[r²SCAN] non-crystalline Ga2O3, Ga atom (with a share of the trapped electrons; neighbours O at 1.90 and 1.95 Å; H at 1.68 Å; nearest metal Ga at 2.47 Å; 1.2 Å from the defect) at an O vacancy with one H 2.4 Å away (charge -1; as H on metal; the missing O was bonded to 4 Ga; the metals nearest to the vacant site are Ga at 1.2 Å, Ga at 1.5 Å, Ga at 3.2 Å, Ga at 3.4 Å and Ga at 3.4 Å) (remark: not checked against measurements; a learned potential made the glass; metals trap two of the electrons; without the cell's charged background, about 0.2 eV higher per unit of positive charge; with the core hole its sign may differ): initial-state Ga 1s core-level binding energy shift relative to the Ga average in the defect-free film = 0.54 eV, initial-state Ga 1s core-level shift (CLS) from the same atom's binding energy in the pristine structure = 0.63 eV
[TASK] interstitial hydrogen near the interfaces of Si3N4 with the two polar faces of GaN, a-Si3N4 on Ga-face GaN(0001), interface 1, 1.0 Å into the a-Si3N4, 1 N neighbours for q = +1, 1 Si for q = -1 (remark: one site in one model; the defect moves or rebonds away from this site; the same calculation in HSE06 missed its lab check): effective correlation energy U for defect charge q = 0 = -3.10 eV
[PBEsol] Al (#225), randomly distributed substitutional Mg on Al sites, 25.0 defects per 100 lattice sites: density = 2.49 g/cm3, volume change relative to the perfect crystal with the same number of lattice sites (uncertainty at least 0.5 percentage points) = 8.4 %
[HSE06] diamond (C), substitutional zirconium impurity, charge -1, spin 1/2, about D2d symmetry, nucleus: C with 3 C at 1.48 to 1.49 Å and 1 Zr at 1.93 Å, 1.93 Å from the atom with the most spin, mean of 4 alike: smallest-magnitude principal value of the ¹³C hyperfine tensor = -8.58 MHz, ¹³C hyperfine tensor eigenvalue with the second-largest absolute value = -9.16 MHz, A(¹³C) principal value (largest in magnitude) = -10.5 MHz, core-polarization correction to the ¹³C Fermi-contact hyperfine coupling = 1.92 MHz
[RPBE//r2SCAN+rVV10] 19.6 O atoms nm⁻² on initially bare Si0.5Ge0.5(100) with p(2×2) buckled dimers, reaction H2O(g) → O(surface) + H2(g), surface area of 1.23 nm² per cell (remark: r2SCAN+rVV10 missed its lab check on metals; a rebuilt layer, which a real surface needn't reach; one random arrangement of the alloy): mean reaction energy between zero coverage and this coverage = -1.09 eV
[harmonic transition-state theory on optB88-vdW//rev-vdW-DF2] dissociation of adsorbed Ru(CH3C(CH)C(CH2)CH3)(CO)3 into adsorbed Ru(CO)3 and adsorbed CH3C(CH)C(CH2)CH3 on Ru(0001) (remark: the same calculation in rev-vdW-DF2 missed its lab check on barriers; a ligand is bound by another atom than usual): log10 k_b (s⁻¹ per site, unit coverages) at 300 °C = 8.8
[r²SCAN] amorphous In-Ga-Zn-O (In:Ga:Zn = 3:1:1), O atom (bonded to 2 In and 2 Zn; 2.41 Å from the defect) at interstitial H (charge -1; as a hydroxyl; nearest metals Zn at 2.4 Å, Zn at 2.7 Å, In at 2.7 Å, In at 2.9 Å and In at 2.9 Å) (remark: not checked against measurements; a learned potential made the glass; metals trap two of the electrons, and in HSE06 such forms are almost never as stable as charge +1; includes a lasting rearrangement of the glass; without the cell's charged background, about 0.2 eV higher per unit of positive charge; with the core hole its sign may differ): initial-state O 1s core-level binding energy shift relative to the O average in the defect-free film = 0.21 eV, initial-state O 1s core-level shift (CLS) from the same atom's binding energy in the pristine structure = 0.23 eV
[r²SCAN] CdSe (#216), [111] tensile deformation with full transverse and shear relaxation: energy relative to the unstrained structure at 1% tensile strain = 0.5 meV atom⁻¹, energy relative to the unstrained structure at 2.5% tensile strain = 3.4 meV atom⁻¹, energy relative to the unstrained structure at 5% tensile strain = 13.6 meV atom⁻¹, energy relative to the unstrained structure at 7.5% tensile strain = 30.5 meV atom⁻¹, energy relative to the unstrained structure at 10% tensile strain = 54.1 meV atom⁻¹, energy relative to the unstrained structure at 12.5% tensile strain = 83.5 meV atom⁻¹
[r2SCAN+rVV10] short-circuited HfN(111)/Pca2_1-Hf0.5Zr0.5O2(001)/HfN(111) heterostructure with each electrode terminated by its Hf plane, 8 cation planes thick, ordered alloy, rock-salt HfN strained to fit the film, abrupt single-domain model, polarization counted from cubic fluorite, polarized from bottom to top, with one O moved from the film's outermost layer into the electrode at the bottom interface, one per 79 Å², neutral cell (remark: not checked against measurements; the electrode is strained by up to 5.3%; the film became distorted at an interface): minimum vacancy–zirconium separation after structural relaxation = 2.13 Å, minimum vacancy–oxygen separation after structural relaxation = 2.60 Å, minimum vacancy–nitrogen separation after structural relaxation = 2.64 Å, minimum vacancy–hafnium separation after structural relaxation = 2.08 Å, equilibrium distance from the moved O to the nearest N = 2.17 Å, equilibrium distance from the moved O to the nearest Hf = 1.95 Å
[r2SCAN+rVV10] α-cristobalite SiO2(101) with 4.9 single silanols per nm², band of the Si-O stretch of OH bonded to Si (mixed with the bend of OH bonded to Si; motion of the slab's own bonds; the lower in wavenumber of 2 such; one mode per cell) at the reacting site after the step O-H* + HfCp2Cl2 → O-Hf(C5H5)2Cl* + HCl, 1.6 nm² cell (remark: the product may have lower forms): avg. bond length (stretching bonds) = 1.626 Å, bond-parallel Cartesian force constant k_∥ between the two bonded atoms = 26.8 eV/Å², share of the assigned vibration in the band = 43 %
[r2SCAN+rVV10] mono-F-terminated Ge(111), one F per top-layer Ge, etch step (*Ge)GeF3 + Br2(g) → *GeBr + GeBrF3(g) (Br2 breaking the last Ge-Ge back bond; once the site has reacted with 2 F2), surface area of 1.25 nm² per cell (remark: an adsorbed atom starts beneath the surface): zero-point energy contribution to the adsorption energy prior to reaction = 0.02 eV, ΔZPE of reaction (separated reactants → separated products) = 0.01 eV
[one-shot HSE06 on r2SCAN+rVV10 orbitals and geometries] a free-standing (001) film of 6 cation layers cut from tetragonal (P42/nmc) ZrO2, indexed on a 3.6 × 3.6 × 5.2 Å cell, with 2 HCl taken up on each face per 26 Å² cell (remark: not checked against measurements; the bare film is only metastable): [E(slab + n HCl) − E(bare slab) − n E(HCl)]/n = -1.091 eV
[HSE06] ferroelectric orthorhombic HfO2, tungsten-for-hafnium substitution, charge -1, spin 3/2, about C1 symmetry, nucleus: O with 2 Hf at 2.09 to 2.11 Å and 1 W at 2.13 Å, 2.13 Å from the atom with the most spin (remark: the electron may be partly the host's own): smallest-magnitude principal value of the ¹⁷O hyperfine tensor = -0.87 MHz, principal component of A(¹⁷O) with the second-largest magnitude = 1.35 MHz, ¹⁷O principal hyperfine coupling constant (largest in magnitude) = 4.94 MHz, core-polarisation term of the isotropic ¹⁷O HFCC = 1.12 MHz
[HSE06 on r2SCAN geometries] amorphous In-Ga-Zn-O (In:Ga:Zn = 3:2:1), O atom (bonded to 3 Ga; 2.90 Å from the defect) at an O vacancy holding one H (charge -1; as H on metal; the missing O was bonded to 2 In and 2 Ga; nearest metals Ga at 1.6 Å, In at 2.1 Å, Ga at 2.2 Å, In at 2.8 Å and Zn at 3.4 Å) (remark: such values missed their lab check; a learned potential made the glass; it may ionize in a larger cell; metals trap two of the electrons, and in HSE06 such forms are almost never as stable as charge +1): ¹⁷O quadrupolar coupling constant C_Q = 6.21 MHz
[PBEsol ΔSCF on HSE06 geometries] a-HfO2-coated a-InGaZnO4, Zn atom (bonded to 4 O at 1.90 to 2.05 Å; 3.6 Å from the defect's centre; 1.2 Å into the amorphous HfO2 from the interface) at an O vacancy (charge 0; 2.4 Å into the amorphous InGaZnO4 from the interface) in a stack (remark: atoms' shifts narrowly missed their lab check; one small model of the interface; includes a wider rearrangement of the stack; atoms move off their sites): XPS binding-energy shift of Zn 2p from the same atom's defect-free value = 0.17 eV, initial-state part of the defect-induced Zn 2p BE shift (same atom, with vs. without the defect) = 0.35 eV, final-state (screening) contribution to the Zn 2p binding energy shift relative to the same atom in the defect-free structure = -0.18 eV
[RPBE//rev-vdW-DF2] N2O(a) → N2(a) + O(a) on the Rh(111) surface with a preadsorbed oxygen density of 9.9 atoms/nm², in-plane cell area 1.01 nm² (remark: the barrier may be far too high, as the path may not begin at the reactant's lowest pose; the layer rearranges into a higher form than its reference, and a lower one may exist; the search may have missed a lower arrangement of the layer; it binds differently on the clean surface): transition-state destabilization relative to the clean surface, both energies referenced to the gas (positive = less stable) = 1.38 eV
[ωB97X-D3(BJ)] GeClI3 + HI → GeI4 + HCl (gas-phase protonolysis): d(Ge-Cl) for the reacting bond of reactant 1 = 2.13 Å, Mayer's bond order for the reacting germanium-chlorine bond in the first-listed reactant = 1.07, Hirshfeld charge of Ge in the first reactant = 0.26 e, length of the reacting H–I bond in the second reactant = 1.61 Å, Mayer bond order (MBO) of the reactive H–I bond in the second reactant = 0.99
[transition-state theory on RPBE with PBEsol's prefactor] lone Fe ad-atom on Hf(0001) (remark: the same calculation in r2SCAN+rVV10 missed its lab check on barriers; the adatom is metastable, as it's lower once it enters or rearranges the surface; functionals disagree on its spin; the slab's magnetism may be an artefact; only a scale, as the barrier is under 3 kT): adatom hop rate per path along the easy diffusion direction at 400 °C = 5.8e+11 s⁻¹
[rev-vdW-DF2] *SiIOCH(CH3)2 → *SiOCH(CH3)2 + *I on the Si/Ti-terminated Ti5Si3(0001) facet (remark: this method missed its lab check; the program warned about an electronic state): forward activation barrier from the adsorbed reactant = 0.80 eV
[r2SCAN+rVV10] a shorted capacitor of wurtzite AlN (0001) between Al(111) electrodes, 8 cation planes thick, fcc Al strained to fit the film, abrupt single-domain model, polarized from bottom to top, with one N vacancy in the layer of cation plane 7 from the bottom, one per 58 Å², neutral cell, planes counted from the interface that the polarization points away from (remark: not checked against measurements; an electrode reconstructed): polar cation–anion off-centring along the film normal in cation layer 1 = 0.57 Å, polar cation–anion off-centring along the film normal in cation layer 2 = 0.57 Å, polar cation–anion off-centring along the film normal in cation layer 3 = 0.58 Å, polar cation–anion off-centring along the film normal in cation layer 4 = 0.58 Å, polar cation–anion off-centring along the film normal in cation layer 5 = 0.57 Å, polar cation–anion off-centring along the film normal in cation layer 6 = 0.58 Å
[HISS] oxygen vacancy near the interface of germanium (111) with GeO2, z = 3.6 Å into a-GeO2 (z = 0 at interface 1), bonding neighbors: 2 Ge (remark: one site in one model; shallow levels aren't counted): stable charge state throughout the Ge band gap = 0.00 e
[rev-vdW-DF2//r2SCAN+rVV10] W(110) with 0.9×10¹⁴ cm⁻² F adsorbed on the terrace, etch step *WOF2 + *F → WOF3(g) (the W is an adatom, and takes F from the terrace), surface area of 1.13 nm² per cell (remark: not checked against measurements): energy of reaction to the adsorbed products, desorption energy not included = 0.34 eV, energy change to the adsorbed product in its lowest-energy binding mode found = -0.12 eV
[r2SCAN+rVV10] lone Mg ad-atom on Pt(111) (remark: the program warned about an electronic state): closest Pt separation at the energetically most favourable adsorption site = 2.54 Å, perpendicular height over the clean surface's highest atom, in the most favorable site = 1.96 Å, q_Bader at the most stable adsorption site = 1.47 e, magnitude of the adatom's Hirshfeld magnetic moment (spin only) at the lowest-energy site = 0.00 Bohr magnetons, energy in the hcp hollow less that in the fcc hollow = -0.040 eV
[HSE06] wurtzite AlN (P63mc), Hf on Al's site next to Hf on Al's site, in its lowest form at each charge (remark: the spin is unsure; not checked against measurements): relaxation volume in charge state 0 = 17.8 Å^3, rate of change of formation energy with (001) in-plane biaxial tensile strain at charge 0 = -469 meV/%, rate of change of the formation energy with uniaxial-stress tensile strain along [100], q = 0, lowest value over orientations = -191 meV/%, highest slope of formation energy vs. tensile strain among defect orientations, uniaxial stress along [100], charge 0 = -117 meV/%
[PBEsol on HSE06 geometries] HfZrO4 (Pc), C on O's site next to Ga on Hf's site, polar orthorhombic phase, Hf and Zr in alternate (001) planes, charge 0, spin 1/2, on the O site with 2 Hf and 1 Zr at a mean 2.11 Å, about C1 symmetry, nucleus: O with 2 Zr at 2.03 to 2.16 Å and 1 Hf at 2.07 Å, 2.7 Å from the atom with the most spin (remark: this charge is never the stable one): ¹⁷O hyperfine coupling (A_xx + A_yy + A_zz)/3 = -10.9 MHz, anisotropic part b of the ¹⁷O hyperfine interaction (A∥ = a_iso + 2b) = -5.37 MHz, C_Q(¹⁷O) = 1.23 MHz, local spin population from Voronoi analysis = 0.037 electrons
[PBEsol ΔSCF on r2SCAN+rVV10 geometries] bare C54-TiSi2(001), surface Ti atom (bonded to 8 Si, and to Cl of the adsorbate; 0.1 Å above the adsorbate-free surface's top heavy atom; one of 2 alike) beside reacted SiCl2 (split into Si (on Si and Ti) and 2 × Cl (on Ti)), coverage 0.64 per nm² (remark: its lab check passed, but had no case like this; the thin slab distorts; the surface is metastable, as it has a lower form; other products may be lower): binding energy offset of the titanium 2p3/2 photoemission peak from the substrate's own peak = 0.81 eV
[HSE06] monoclinic (P21/c) Hf0.5Zr0.5O2 with La on 12.5% of the cation sites and Mo on 6.25% of the cation sites, stress-free, one quasi-random Hf13Zr13La4Mo2O64 cell (remark: not checked against measurements; the monoclinic phase is strongly distorted): one third of the trace of the optical dielectric tensor = 4.44
[PBEsol on rescaled r2SCAN geometries] TiN (#225), phosphorus trapped by the titanium vacancy, P neighboring 3 N, incl. Ti vacancy formation, μ_P from PH3 with H2 as product, μ_Ti from pure Ti (remark: not checked against measurements): dissolution energy neglecting zero-point vibrations = 5.72 eV, solution energy E_sol with r²SCAN ZPE = 5.55 eV
[LAK on r2SCAN geometries] amorphous In-Ga-Zn-O (In:Ga:Zn = 1:4:1), Ga atom (neighbours O at 1.78, 1.93 and 2.11 Å; nearest metal Ga at 2.99 Å; 2.85 Å from the defect) with the most spin in its sphere at an O vacancy holding one H (charge 0; as H on metal; the missing O was bonded to 1 In and 2 Ga; nearest metals Ga at 1.7 Å, In at 2.2 Å, Ga at 2.9 Å, Ga at 3.2 Å and Ga at 3.6 Å) (remark: not checked against measurements; a learned potential made the glass; it may ionize in a larger cell; the isotropic part lacks core polarization; this form is never the stable one in HSE06): ⁶⁹Ga isotropic hyperfine coupling constant = 3311 MHz, smallest-magnitude principal value of the ⁶⁹Ga hyperfine tensor = 3252 MHz, intermediate-magnitude ⁶⁹Ga A-tensor principal component = 3257 MHz, ⁶⁹Ga hyperfine coupling A_zz (largest-magnitude principal value) = 3425 MHz
[r2SCAN+rVV10//rev-vdW-DF2] reaction Ni(CO)* → Ni* + CO* on Ni/Si-terminated NiSi(010) (axes b < a < c) (remark: this method puts whole depositions too far uphill): reaction energy E_rxn, non-interacting separate adsorbates = 0.52 eV
[transition-state theory with Eckart tunneling on ωB97M-V//ωB97X-D3(BJ)] ligand redistribution ReCl5(g) + Al(CH3)3(g) → Re(CH3)Cl4(g) + Al(CH3)2Cl(g) (remark: not checked against measurements; in ωB97M-V at 300 °C it's limited by collisions, so only an upper bound; a far lower saddle may exist; overstated, as the saddle lies below the reactants; a second search found a slower path, over a saddle; strong spin-orbit coupling is left out): log10 of the fraction of collisions leading to reaction at 100 °C (high-pressure limit) = 0.0, log10 of the fraction of collisions leading to reaction at 200 °C (high-pressure limit) = 0.0, log10 of the fraction of collisions leading to reaction at 300 °C (high-pressure limit) = -0.1, log10 of the fraction of collisions leading to reaction at 400 °C (high-pressure limit) = -0.4
[r2SCAN-D4/SMD//B3LYP-D4] the aqueous cleavage of the Si-O bond of Si(OH)F2-OSiH3 (a cluster model of SiO2) by water, 2 further explicit waters, in pure water, associative path (remark: this method missed its lab check): Gibbs energy of activation at 25 °C taken as the largest increase from the reactants or any preceding minimum = 49.3 kJ/mol, log10 of the reaction rate per bond in 1/s from the Eyring equation for pure water at 25 °C = 4.2